First-principles data

Formula; Space group; Case; Method; Remark; Result
bare TiN(100); -; etch step CF4(g) → CF3 (on 2 Ti) + F (on 1 Ti) (CF4 breaking its C-F bond), 1.16 nm² cell; transition-state theory on RPBE//r2SCAN+rVV10; not checked against measurements; "log10 r (r in s⁻¹ per free site) from the gas phase at 1 Torr, 25 °C -16.6; log10 r (r in s⁻¹ per free site) from the gas phase at 1 Torr, 250 °C -8.1; log10 r (r in s⁻¹ per free site) from the gas phase at 1 Torr, 600 °C -3.3"
monoclinic ZrO2; P21/c; C_{O}, on the O site with 3 Zr neighbours at a mean 2.09 Å, net spin 2 μB at charge +2 and 1 μB at charge +1, in a metastable form at charge +1; DD-r2SCAN; "one charge is never the lowest (negative U); the spin is unsure; the host also self-traps holes; such values missed their lab check"; photoluminescence linewidth at 0 K for recombination of a valence-band hole with the defect in charge state +1 0.56 eV
tetragonal TiSrO3; -; Rh_{Ti}, charge -1, atom: O with 1 Ti at 1.88 Å, 1 Rh at 2.00 Å and 4 Sr at 2.68 to 2.84 Å, 2.0 Å from the defect; HSE06 ΔSCF on r2SCAN geometries; such values missed their lab check; "O 1s BE shift referenced to the same crystallographic site in the pristine host 0.19 eV; O 1s binding energy minus its site-averaged value in the defect-free lattice 0.19 eV"
bare β-Ga2O3 (010) surface; -; "O atom (bonded to C, and to Ga of the surface; O-C 1.25 Å, O-surface Ga 1.98 Å) of intact adsorbed Mo(CO)6, coverage 0.73 per nm²"; HSE06 ΔSCF on r2SCAN+rVV10 geometries; "its lab check passed, but had no case like this; the surface is metastable, as it has a lower form"; "E_B(O 1s) (adsorbate-free surface E_vac = 0, calibrated to one experimental line) 538.13 eV; ΔBE(O 1s) vs. the substrate peak 1.84 eV"
Au_3 on W(110)-(2×1)-O (0.5 ML, threefold hollow sites); -; lowest flat-lying form; r2SCAN+rVV10; -; "closest Au···Au contact within the cluster 2.77 angstrom; d_min(W_surf) 2.72 angstrom; sum of the Bader charges of the cluster atoms -0.96 e; total Hirshfeld spin moment of the cluster 0.0 Bohr magnetons; cluster–support adhesion energy, E_adh (gas-phase cluster fixed in the adsorbed geometry as reference, positive for binding) 7.46 eV"
wet-chemical oxidation of the Ge-Ge bond in the germanium model cluster Ge(GeH3)3-GeH3 by aqueous H2O2 containing F⁻; -; 3 further explicit waters, etchant at 1 mol/L, its parts already together, one-step oxidation; B3LYP-D4/C-PCM; "this method missed its lab check; ωB97M-V's barriers for Ge and SiGe are far above those from measured etch rates"; Gibbs free energy increase at 25 °C between the two points that define the ωB97M-V barrier 150.1 kJ mol⁻¹
monoclinic HfO2; P21/c; Cu_{i}–Ba_{Hf} center, charge +1, spin 1, about C1 symmetry, nucleus: O with 1 Cu at 1.93 Å and 3 Hf at 2.12 to 2.19 Å, 1.93 Å from the atom with the most spin; r2SCAN on HSE06 geometries; in a test radical the isotropic part was over 25% off the all-electron value; "¹⁷O isotropic hyperfine coupling constant -19.5 MHz; axial component of the ¹⁷O hyperfine tensor, (A∥ − A_iso)/2 -9.95 MHz"
α-cristobalite SiO2(101) with 4.9 single silanols per nm²; -; reaction O-H* + CoCp(CO)2 → O-Co(CO)2* + CpH (first ligand exchange), 1.63 nm² cell; r2SCAN+rVV10; -; d_Co-O (new bond, final state) 1.83 angstrom
Si-rich a-SiN:H with 13 at.% H (Si52N56H16 model); -; reaction Si-Si + HCl → Si-Cl + H-Si of one molecule with one Si-Si bond, at one 2.43 Å bond picked for a low transition state, with the attacked Si bonded to 3 N and 1 Si, and the leaving Si to 1 H, 2 N and 1 Si at angles of 106°, 110° and 117° to the bond; PBE0-D3(BJ) on r2SCAN+rVV10 geometries; "barely checked against measurements; the glass is a bond-switching model; probably about 0.2 eV too low, to judge by coupled cluster on molecules; the highest of 2 saddles; the attacked bond doesn't fully break; a higher saddle may lie on the way"; "ΔE‡ (relative to the separated gas molecule and glass) 0.78 eV; barrier height from the molecule's lowest-energy configuration adjacent to the bond 1.28 eV"
4H-SiC; P63mc; vanadium dopant on a Si site neighboring an As dopant on a Si site, in its lowest form at each charge; r²SCAN; not checked against measurements; "(+1/0) donor level above the valence band 1.33 eV; dε(+1/0)/dP, referenced to the VBM 12 meV/GPa; shift per unit pressure of the (+1/0) trap depth measured from the conduction band edge, E_C − E_T -10 meV/GPa"
Ge atom inserted into amorphous La2O3; -; charge +4, Fermi level at mid-gap, mean over cells' lowest sites; r2SCAN+rVV10 on r2SCAN geometries; "not checked against measurements; a learned potential made the glass; the glass settled further in some cells"; "solution energy relative to bulk Ge -0.40 eV; solution energy relative to a free germanium atom -4.46 eV"
decomposition of NiCl2* to NiCl* + Cl* over Al/Ni-terminated NiAl(110) in the presence of coadsorbed C2H5 (5.3 nm⁻²); -; 0.94 nm² cell; harmonic transition-state theory on RPBE//rev-vdW-DF2; "an adsorbed state may be short-lived; the layer rearranges into a lower form than its reference; the layer has a lower arrangement that the search missed; the saddle has no imaginary mode on a rigid slab; counts from the reactant's rearranged layer; the top may be too high, as its layer is in a higher form than the reactant's"; log10 of the reverse reaction rate per site in s⁻¹ at unit coverages and 300 °C 0.2
pre-reaction complex of the gas-phase protonolysis NiCl2 + (CH3)3CNH2 → Ni((CH3)3CNH)Cl + HCl; -; triplet; r2SCAN-D4//ωB97X-D3(BJ); not checked against measurements; enthalpy at 298 K with respect to the infinitely separated reactants -140.9 kJ mol⁻¹
bare (10-10) face of AlN; -; "surface N atom (bonded to H and 3 Al; level with the adsorbate-free surface's top heavy atom) beside reacted AsH3 (split into AsH2 (on Al) and H (on N)), coverage 1.08 per nm²"; r2SCAN ΔSCF on r2SCAN+rVV10 geometries; "its lab check passed, but had no case like this; other products may be lower"; "E_B(N 1s) (adsorbate-free surface E_vac = 0, calibrated to one experimental line) 402.81 eV; ΔBE(N 1s) vs. the substrate peak 1.70 eV; initial-state contribution to the N 1s core-level shift relative to the substrate peak 1.12 eV; core-hole screening contribution to the N 1s BE shift relative to the substrate signal 0.58 eV"
Ti2AlN; P63/mmc; F trapped at a vacancy of Ti, F next to 1 Al and 2 Ti; r²SCAN; rough, from a coarse k-mesh; defect relaxation volume 4.1 Å3
zinc-blende GaAs; F-43m; B on Ga's site next to Ga on As's site, in its lowest form at each charge; DD-r2SCAN; the spin is unsure; "P_min (q = 0), lowest principal value of the elastic dipole tensor P_ij (P > 0 for expansion) -11.3 eV; intermediate principal elastic dipole component, charge 0 (sign convention: positive = expansive) -4.6 eV; maximum eigenvalue of the elastic dipole tensor P_ij for q = 0 (positive = expansive) -2.5 eV"